{"compound": "bare (111)-oriented Rh", "system": "band of the antisymmetric Hf-Cl stretch of Cl bonded to Hf and Rh (one mode per cell) at the reacting site after the step HfCl4 → HfCl3* + Cl*, 1.0 nm² surface cell", "method": "GGA-PBEsol", "remark": "the product may have lower forms", "avg. bond length (stretching bonds) [Å]": 2.393}
{"compound": "bare Ir(111)", "system": "band of the symmetric C-H stretch of CH3 bonded to C (2 modes per cell) at the reacting site after the step ZnEt* → Zn* + Et* (earlier: ZnEt2 dissociates at its bond to Et), 1.0 nm² cell", "method": "r2SCAN+rVV10", "remark": "the product may have lower forms", "avg. bond length (stretching bonds) [Å]": 1.099}
{"compound": "4H-SiC(0001) surface with each topmost Si atom terminated by one OH group", "system": "band of the Si-O stretch of OH bonded to Hf and Si (2 modes per cell) at the reacting site after the step O-H* + HfCl4 → O-HfCl3* + HCl, 1.0 nm² surface cell", "method": "r2SCAN+rVV10", "remark": "an idealized termination; the product may have lower forms", "avg. bond length (stretching bonds) [Å]": 1.698, "bond-projected interatomic force constant in Cartesian coordinates [eV/Å²]": 17.0}
{"compound": "hydroxylated monoclinic HfO2(-111) with terminal and bridging OH densities of 2.3 and 2.3 nm⁻² respectively", "system": "band of the Hf-O stretch of OH bonded to Hf (one mode per cell) at the reacting site before the step O-H* + Si2Cl6 → O-Si(SiCl3)Cl2* + HCl (SiCl3 = trichlorosilyl), 1.3 nm² surface cell", "method": "rev-vdW-DF2", "avg. bond length (stretching bonds) [Å]": 2.050}